FeSbO4 (iron antimonate) (space group Cmmm) by r2SCAN+U → F_vib(50 K) 73 meV/atom, F_vib(100 K) 72 meV/atom, F_vib(200 K) 65 meV/atom, F_vib(298 K) 52 meV/atom, F_vib(600 K) -25 meV/atom, F_vib(1000 K) -181 meV/atom
Pb2WO5 (space group C2/m) by r²SCAN → F_vib(50 K) 54 meV/atom, F_vib(100 K) 49 meV/atom, F_vib(200 K) 30 meV/atom, F_vib(298 K) 2 meV/atom, F_vib(600 K) -122 meV/atom, F_vib(1000 K) -341 meV/atom
CsEuAsS3 (space group P21/c) by r2SCAN+rVV10 → F_vib(50 K) 27 meV/atom, F_vib(100 K) 21 meV/atom, F_vib(200 K) -4 meV/atom, F_vib(298 K) -40 meV/atom, F_vib(600 K) -193 meV/atom, F_vib(1000 K) -456 meV/atom
K2S2O7 (potassium pyrosulfate) (space group C2/c) by r²SCAN → F_vib(50 K) 86 meV/atom, F_vib(100 K) 83 meV/atom, F_vib(200 K) 70 meV/atom, F_vib(298 K) 50 meV/atom, F_vib(600 K) -42 meV/atom, F_vib(1000 K) -217 meV/atom
Hg2SO4 (mercurous sulfate) (space group P2/c) by r2SCAN+rVV10 → F_vib(50 K) 73 meV/atom, F_vib(100 K) 68 meV/atom, F_vib(200 K) 50 meV/atom, F_vib(298 K) 24 meV/atom, F_vib(600 K) -88 meV/atom, F_vib(1000 K) -289 meV/atom
chalcopyrite silver gallium selenide by r²SCAN → F_vib(50 K) 24 meV/atom, F_vib(100 K) 17 meV/atom, F_vib(200 K) -9 meV/atom, F_vib(298 K) -46 meV/atom, F_vib(600 K) -204 meV/atom, F_vib(1000 K) -473 meV/atom
Na4HgAs2 (space group R-3m) by r2SCAN+rVV10 → F_vib(50 K) 23 meV/atom, F_vib(100 K) 17 meV/atom, F_vib(200 K) -9 meV/atom, F_vib(298 K) -46 meV/atom, F_vib(600 K) -202 meV/atom, F_vib(1000 K) -470 meV/atom
BiMnSe2Br (space group Pnma) by r2SCAN+rVV10 → F_vib(50 K) 20 meV/atom, F_vib(100 K) 13 meV/atom, F_vib(200 K) -14 meV/atom, F_vib(298 K) -54 meV/atom, F_vib(600 K) -218 meV/atom, F_vib(1000 K) -496 meV/atom
CsI2Br (cesium bromodiiodide) (space group Pnma) by r2SCAN+rVV10 → F_vib(50 K) 10 meV/atom, F_vib(100 K) -2 meV/atom, F_vib(200 K) -42 meV/atom, F_vib(298 K) -94 meV/atom, F_vib(600 K) -298 meV/atom, F_vib(1000 K) -629 meV/atom
ErSF (space group P4/nmm) by r²SCAN → F_vib(50 K) 41 meV/atom, F_vib(100 K) 39 meV/atom, F_vib(200 K) 25 meV/atom, F_vib(298 K) 1 meV/atom, F_vib(600 K) -113 meV/atom, F_vib(1000 K) -322 meV/atom
ordered Sn0.125Ge0.875Te (space group R3m) by r2SCAN+rVV10 → F_vib(50 K) 18 meV/atom, F_vib(100 K) 10 meV/atom, F_vib(200 K) -19 meV/atom, F_vib(298 K) -60 meV/atom, F_vib(600 K) -231 meV/atom, F_vib(1000 K) -518 meV/atom
black arsenic by r2SCAN+rVV10 → F_vib(50 K) 29 meV/atom, F_vib(100 K) 25 meV/atom, F_vib(200 K) 3 meV/atom, F_vib(298 K) -29 meV/atom, F_vib(600 K) -170 meV/atom, F_vib(1000 K) -416 meV/atom
Sr3Fe2O4Cl2 (space group I4/mmm) by r2SCAN+U → F_vib(50 K) 43 meV/atom, F_vib(100 K) 40 meV/atom, F_vib(200 K) 26 meV/atom, F_vib(298 K) 2 meV/atom, F_vib(600 K) -113 meV/atom, F_vib(1000 K) -324 meV/atom
NH4Al(CO3)(OH)2 (ammonium aluminum carbonate hydroxide) (space group Pnma) by r2SCAN+rVV10 → F_vib(50 K) 199 meV/atom, F_vib(100 K) 199 meV/atom, F_vib(200 K) 194 meV/atom, F_vib(298 K) 186 meV/atom, F_vib(600 K) 139 meV/atom, F_vib(1000 K) 37 meV/atom
Cu2InGaTe2Se2 (space group C2) by r2SCAN+rVV10 → F_vib(50 K) 24 meV/atom, F_vib(100 K) 18 meV/atom, F_vib(200 K) -7 meV/atom, F_vib(298 K) -43 meV/atom, F_vib(600 K) -197 meV/atom, F_vib(1000 K) -461 meV/atom
Zn3ScAlO6 (space group R3m) by r²SCAN → F_vib(50 K) 69 meV/atom, F_vib(100 K) 67 meV/atom, F_vib(200 K) 60 meV/atom, F_vib(298 K) 45 meV/atom, F_vib(600 K) -36 meV/atom, F_vib(1000 K) -199 meV/atom
ScNbIr2Bi2 (space group Pmn21) by r²SCAN → F_vib(50 K) 27 meV/atom, F_vib(100 K) 22 meV/atom, F_vib(200 K) 1 meV/atom, F_vib(298 K) -31 meV/atom, F_vib(600 K) -174 meV/atom, F_vib(1000 K) -424 meV/atom
NaBNH5 (sodium amidoborane) (space group Pbca) by r2SCAN+rVV10 → F_vib(50 K) 202 meV/atom, F_vib(100 K) 201 meV/atom, F_vib(200 K) 195 meV/atom, F_vib(298 K) 184 meV/atom, F_vib(600 K) 131 meV/atom, F_vib(1000 K) 22 meV/atom
Ca2BiTaO6 (space group Cmc21) by r²SCAN → F_vib(50 K) 58 meV/atom, F_vib(100 K) 55 meV/atom, F_vib(200 K) 43 meV/atom, F_vib(298 K) 22 meV/atom, F_vib(600 K) -80 meV/atom, F_vib(1000 K) -272 meV/atom
TiIrSi (space group Pnma) by r²SCAN → F_vib(50 K) 43 meV/atom, F_vib(100 K) 41 meV/atom, F_vib(200 K) 27 meV/atom, F_vib(298 K) 3 meV/atom, F_vib(600 K) -110 meV/atom, F_vib(1000 K) -318 meV/atom
RhSn (space group P213) by r²SCAN → F_vib(50 K) 26 meV/atom, F_vib(100 K) 21 meV/atom, F_vib(200 K) 0.0 meV/atom, F_vib(298 K) -33 meV/atom, F_vib(600 K) -178 meV/atom, F_vib(1000 K) -429 meV/atom
Ca2RuO4 (dicalcium ruthenate) (space group P21/c) by r²SCAN → F_vib(50 K) 59 meV/atom, F_vib(100 K) 57 meV/atom, F_vib(200 K) 48 meV/atom, F_vib(298 K) 31 meV/atom, F_vib(600 K) -60 meV/atom, F_vib(1000 K) -238 meV/atom
Hf2TiC3 (space group P-3m1) by r²SCAN → F_vib(50 K) 71 meV/atom, F_vib(100 K) 70 meV/atom, F_vib(200 K) 62 meV/atom, F_vib(298 K) 48 meV/atom, F_vib(600 K) -32 meV/atom, F_vib(1000 K) -193 meV/atom
TiW (space group Fd-3m) by r²SCAN → F_vib(50 K) 31 meV/atom, F_vib(100 K) 28 meV/atom, F_vib(200 K) 9 meV/atom, F_vib(298 K) -20 meV/atom, F_vib(600 K) -151 meV/atom, F_vib(1000 K) -386 meV/atom
Cu2SO4 (copper(I) sulfate) (space group Fddd) by r2SCAN+rVV10 → F_vib(50 K) 79 meV/atom, F_vib(100 K) 76 meV/atom, F_vib(200 K) 63 meV/atom, F_vib(298 K) 43 meV/atom, F_vib(600 K) -52 meV/atom, F_vib(1000 K) -231 meV/atom
Cu2Si2AsP3 (space group C2) by r²SCAN → F_vib(50 K) 47 meV/atom, F_vib(100 K) 44 meV/atom, F_vib(200 K) 31 meV/atom, F_vib(298 K) 9 meV/atom, F_vib(600 K) -100 meV/atom, F_vib(1000 K) -302 meV/atom
L12 MnPt3 (space group Pm-3m) by r²SCAN → F_vib(50 K) 25 meV/atom, F_vib(100 K) 21 meV/atom, F_vib(200 K) -1 meV/atom, F_vib(298 K) -34 meV/atom, F_vib(600 K) -180 meV/atom, F_vib(1000 K) -432 meV/atom
RbBe2P3O10 (space group C2/c) by r²SCAN → F_vib(50 K) 102 meV/atom, F_vib(100 K) 101 meV/atom, F_vib(200 K) 93 meV/atom, F_vib(298 K) 80 meV/atom, F_vib(600 K) 11 meV/atom, F_vib(1000 K) -130 meV/atom
MgAl2Te4 (space group I-4) by r2SCAN+rVV10 → F_vib(50 K) 30 meV/atom, F_vib(100 K) 25 meV/atom, F_vib(200 K) 2 meV/atom, F_vib(298 K) -32 meV/atom, F_vib(600 K) -177 meV/atom, F_vib(1000 K) -429 meV/atom
Ba2Mn2Sb2O (space group P63/mmc) by r2SCAN+rVV10 → F_vib(50 K) 28 meV/atom, F_vib(100 K) 23 meV/atom, F_vib(200 K) 0.0 meV/atom, F_vib(298 K) -34 meV/atom, F_vib(600 K) -182 meV/atom, F_vib(1000 K) -436 meV/atom
PrCd3P3 (space group P63/mmc) by r²SCAN → F_vib(50 K) 29 meV/atom, F_vib(100 K) 23 meV/atom, F_vib(200 K) 0.0 meV/atom, F_vib(298 K) -34 meV/atom, F_vib(600 K) -181 meV/atom, F_vib(1000 K) -435 meV/atom
Ca3SnH2 (space group Cmcm) by r²SCAN → F_vib(50 K) 78 meV/atom, F_vib(100 K) 75 meV/atom, F_vib(200 K) 60 meV/atom, F_vib(298 K) 37 meV/atom, F_vib(600 K) -67 meV/atom, F_vib(1000 K) -257 meV/atom